transition-state theory on rev-vdW-DF2//r²SCAN+rVV10 predicts that H2 adsorbed on Si(100)-(2×1), with one H on each dimer atom, carrying the product of Ru(dmbd)(CO)3 → Ru(dmbd)(CO)2* + CO (1.18 nm² cell, gas at 10 Pa) (remark: not checked against measurements) has a log10 of the equilibrium fractional coverage by the intact molecule, ignoring reactions (250 °C) of -7.5.

transition-state theory on optB88-vdW//r²SCAN+rVV10 gives tetrakis(dimethylamido)hafnium adsorbed on a full inhibitor layer of 1,3-diisopropylimidazol-2-ylidene (bound by IiPr → C9H15N2* + ½ H2; 1.9 per nm²), less one molecule per cell, on Ru (0001), bare (1.57 nm² cell, gas at 10 Pa) (remark: not checked against measurements; it binds more strongly between the inhibitors; rates may be too high at low temperature; with estimated vibrations) a log10 of the equilibrium fractional coverage by the intact molecule, ignoring reactions (250 °C) of -3.4.

transition-state theory on optB88-vdW//r²SCAN+rVV10 predicts that tetraisopropoxohafnium adsorbed on TiN(111), with a full layer of O in the places of the next N, and H on one O in three (1.62 nm² cell, gas at 10 Pa) (remark: not checked against measurements) has a log10 of the equilibrium fractional coverage by the intact molecule, ignoring reactions (250 °C) of 0.0.

transition-state theory on rev-vdW-DF2//r²SCAN+rVV10 predicts that (diisopropylamino)silane adsorbed on a full inhibitor layer of butanethiol (bound by BuSH → C4H9S* + ½ H2; 6.1 per nm²) on W (110), bare (1.48 nm² cell, gas at 10 Pa) (remark: not checked against measurements; with estimated vibrations) has a log10 of the equilibrium fractional coverage by the intact molecule, ignoring reactions (250 °C) of -11.1.

transition-state theory on rev-vdW-DF2//r²SCAN+rVV10 gives HfCl4 adsorbed on a full inhibitor layer of butyl(dimethylamino)dimethylsilane (bound by SiMe2(nBu)(NMe2) + H* → SiC6H15* + C2H7N; 2.5 per nm²), less one molecule per cell, on a-HfO2 slab with 6.7 surface OH per nm² (1.19 nm² cell, gas at 10 Pa) (remark: not checked against measurements; one patch of a glass that a learned potential made; with estimated vibrations) a log10 of the equilibrium fractional coverage by the intact molecule, ignoring reactions (250 °C) of -0.5.

transition-state theory on optB88-vdW//r²SCAN+rVV10 gives MoO2Cl2 adsorbed on a full inhibitor layer of pinacolborane (bound by HBpin + H* → BC6H12O2* + H2; 2.7 per nm²), less one molecule per cell, on a-Al2O3 slab with 7.2 surface OH per nm² (1.11 nm² cell, gas at 10 Pa) (remark: not checked against measurements; one patch of a glass that a learned potential made; the slab has a lower form; with estimated vibrations) a log10 of the equilibrium fractional coverage by the intact molecule, ignoring reactions (400 °C) of -3.9.

transition-state theory on r²SCAN+rVV10 predicts that Si3H8 adsorbed on bare Ge(100) in the p(2×2) buckled-dimer reconstruction (1.28 nm² cell, gas at 10 Pa) has a log10 of the equilibrium fractional coverage by the intact molecule, ignoring reactions (250 °C) of -7.0.

transition-state theory on HSE06-D3(BJ)//r²SCAN+rVV10 predicts that H2 adsorbed on hydroxylated monoclinic ZrO2(-111), with 4.5 bridging OH per nm², carrying the product of Ru(acac)2(CO)2 → Ru(acac)(CO)2* + acac* (1.33 nm² cell, gas at 10 Pa) (remark: not checked against measurements; the precursor's own reaction is doubtful) has a log10 of the equilibrium fractional coverage by the intact molecule, ignoring reactions (250 °C) of -7.3.

transition-state theory on optB88-vdW//r²SCAN+rVV10 gives bis(ethylbenzene)molybdenum adsorbed on amorphous MoO3 slab with a surface OH density of 4.1 per nm², modeling the native oxide on molybdenum (1.46 nm² cell, gas at 10 Pa) (remark: not checked against measurements; one patch of a glass that a learned potential made) a log10 of the equilibrium fractional coverage by the intact molecule, ignoring reactions (250 °C) of 0.0.

transition-state theory on ωB97M-V//r²SCAN+rVV10 gives dimethylamine adsorbed on a full inhibitor layer of (dimethylamino)trimethylsilane (bound by SiMe3(NMe2) + H* → SiC3H9* + C2H7N; 0.7 per nm²) on amorphous SiO2 with a methylated surface, used as a model of SiOCH, having 2.8 Si-CH3 and 1.4 OH per square nanometer (1.45 nm² cell, gas at 10 Pa) (remark: r2SCAN+rVV10 missed its lab check on layers' densities and losses; one patch of a glass that a learned potential made; the slab may have a lower form) a log10 of the equilibrium fractional coverage by the intact molecule, ignoring reactions (250 °C) of -8.4.

transition-state theory on rev-vdW-DF2//r²SCAN+rVV10 predicts that (benzene)(1,3-cyclohexadiene)ruthenium adsorbed on bare Cu(111) (0.88 nm² cell, gas at 10 Pa) (remark: this method missed its lab check on desorption) has a log10 of the equilibrium fractional coverage by the intact molecule, ignoring reactions (250 °C) of -7.3.

transition-state theory on rev-vdW-DF2//r²SCAN+rVV10 predicts that MoF6 adsorbed on bare NiAl(110) (0.92 nm² cell, gas at 10 Pa) (remark: not checked against measurements; the adsorbed molecule has a nearly broken bond) has a log10 of the equilibrium fractional coverage by the intact molecule, ignoring reactions (250 °C) of 0.0.

transition-state theory on HSE06-D3(BJ)//r²SCAN+rVV10 gives GeCl4 adsorbed on Si0.5Ge0.5(100)-(2×1), with one H on each dimer atom (1.22 nm² cell, gas at 10 Pa) (remark: not checked against measurements; one random arrangement of the alloy) a log10 of the equilibrium fractional coverage by the intact molecule, ignoring reactions (250 °C) of -7.7.

transition-state theory on ωB97M-V//r²SCAN+rVV10 gives MoO2Cl2 adsorbed on a full inhibitor layer of octylphosphonic acid (bound by OctPO3H2 + NH2* → PC8H18O3* + NH3; 4.3 per nm²), less one molecule per cell, on a-Si3N4 with 4.3 NH2/nm² and 4.3 NH/nm² (1.16 nm² cell, gas at 10 Pa) (remark: not checked against measurements; one patch of a glass that a learned potential made; the reference layer relaxed to a lower form; the slab has a lower form; with estimated vibrations) a log10 of the equilibrium fractional coverage by the intact molecule, ignoring reactions (400 °C) of -8.9.

transition-state theory on HSE06-D3(BJ)//r²SCAN+rVV10 gives MoCl5 adsorbed on a full inhibitor layer of aniline (bound by aniline + OH* → C6H6N* + H2O; 4.9 per nm²) on (0001)-oriented wurtzite ZnO with a hydroxyl-terminated surface carrying 5.6 bridged OH groups/nm² (1.44 nm² cell, gas at 10 Pa) (remark: not checked against measurements; the adsorbed precursor is ionized, so this holds only at about one per cell; the polar slab has an unscreened field; with estimated vibrations) a log10 of the equilibrium fractional coverage by the intact molecule, ignoring reactions (400 °C) of -6.3.

transition-state theory on optB88-vdW//r²SCAN+rVV10 predicts that H2O adsorbed on a full inhibitor layer of pyridine (bound by pyridine → C5H4N* + H*; 3.8 per nm²) on bare C54-TiSi2(001) (1.57 nm² cell, gas at 10 Pa) (remark: r2SCAN+rVV10 missed its lab check on layers' densities and losses; the slab has a lower form) has a log10 of the equilibrium fractional coverage by the intact molecule, ignoring reactions (250 °C) of -8.7.

transition-state theory on HSE06-D3(BJ)//r²SCAN+rVV10 predicts that H2 adsorbed on Cu2O(100) with 5.6 bridging OH per nm² (a model of copper's native oxide), carrying the product of O-H* + RuCpEt(CO)2 → O-RuEt(CO)2* + CpH (1.43 nm² cell, gas at 10 Pa) (remark: not checked against measurements; the precursor's own reaction is doubtful) has a log10 of the equilibrium fractional coverage by the intact molecule, ignoring reactions (250 °C) of -7.7.

transition-state theory on optB88-vdW//r²SCAN+rVV10 gives HfCl4 adsorbed on a full inhibitor layer of butylphosphonic acid (bound by BuPO3H2 → PC4H10O3* + H*; 2.8 per nm²), less one molecule per cell, on wurtzite CoO(0001) with 5.7 bridging OH per nm² (a model of cobalt's native oxide) (1.40 nm² cell, gas at 10 Pa) (remark: not checked against measurements; this method nearly closes the oxide's gap; with estimated vibrations) a log10 of the equilibrium fractional coverage by the intact molecule, ignoring reactions (250 °C) of 0.0.

transition-state theory on rev-vdW-DF2//r²SCAN+rVV10 gives pentakis(dimethylamido)tantalum adsorbed on a full inhibitor layer of aniline (bound by aniline → C6H6N* + ½ H2; 3.9 per nm²) on bare cubic TaN(100), distorted (1.54 nm² cell, gas at 10 Pa) (remark: not checked against measurements; its electronic state is in doubt; the ideal slab's distortion is peculiar to this cell; with estimated vibrations) a log10 of the equilibrium fractional coverage by the intact molecule, ignoring reactions (250 °C) of -10.9.

transition-state theory on optB88-vdW//r²SCAN+rVV10 gives MoF6 adsorbed on a full inhibitor layer of butanal (bound by butanal → C4H7O* + ½ H2; 5.9 per nm²), less one molecule per cell, on Mo (110), bare (1.54 nm² cell, gas at 10 Pa) (remark: not checked against measurements; it binds more strongly between the inhibitors; the adsorbed precursor is ionized, so this holds only at about one per cell; with estimated vibrations) a log10 of the equilibrium fractional coverage by the intact molecule, ignoring reactions (400 °C) of -0.3.

transition-state theory on optB88-vdW//r²SCAN+rVV10 gives RuO4 adsorbed on GaN(0001) with three OH and one H2O per four surface Ga atoms (1.05 nm² cell, gas at 10 Pa) (remark: not checked against measurements; the polar slab has an unscreened field; the slab has a lower form) a log10 of the equilibrium fractional coverage by the intact molecule, ignoring reactions (250 °C) of -8.0.

transition-state theory on HSE06-D3(BJ)//r²SCAN+rVV10 gives H2 adsorbed on AlN(0001), with NH2 on three in four of the top Al atoms and NH3 on the rest, carrying the product of RuCpEt(CO)2 → Ru(C5H5)Et(CO)* + CO (1.00 nm² cell, gas at 10 Pa) (remark: not checked against measurements; the polar slab has an unscreened field; the precursor's own reaction is doubtful) a log10 of the equilibrium fractional coverage by the intact molecule, ignoring reactions (250 °C) of -7.0.

transition-state theory on optB88-vdW//r²SCAN+rVV10 predicts that tricarbonyl(trimethylenemethane)ruthenium adsorbed on a full inhibitor layer of butanethiol (bound by BuSH + OH* → C4H9S* + H2O; 5.8 per nm²), less one molecule per cell, on hydroxylated hexagonal La2O3(0001) (10.0 OH/nm²) (1.20 nm² cell, gas at 10 Pa) (remark: not checked against measurements; the slab has a lower form; the surface has many forms, and lower ones may exist; with estimated vibrations) has a log10 of the equilibrium fractional coverage by the intact molecule, ignoring reactions (250 °C) of -6.2.

transition-state theory on r²SCAN+rVV10 gives MoF6 adsorbed on pristine W-terminated WC(0001) surface (0.88 nm² cell, gas at 10 Pa) (remark: not checked against measurements) a log10 of the equilibrium fractional coverage by the intact molecule, ignoring reactions (250 °C) of 0.0.

transition-state theory on r²SCAN+rVV10 gives bis(acetylacetonato)dicarbonylruthenium adsorbed on Co (0001), bare (1.47 nm² cell, gas at 10 Pa) (remark: crowded by its periodic images; the adsorbed molecule has a nearly broken bond) a log10 of the equilibrium fractional coverage by the intact molecule, ignoring reactions (250 °C) of 0.0.

transition-state theory on HSE06-D3(BJ)//r²SCAN+rVV10 predicts that MoCl5 adsorbed on a full inhibitor layer of acetic acid (bound by AcOH + OH* → C2H3O2* + H2O; 3.9 per nm²) on a-Ta2O5 slab with 4.7 surface OH per nm² (1.27 nm² cell, gas at 10 Pa) (remark: not checked against measurements; one patch of a glass that a learned potential made; the slab has a lower form; with estimated vibrations) has a log10 of the equilibrium fractional coverage by the intact molecule, ignoring reactions (400 °C) of -2.7.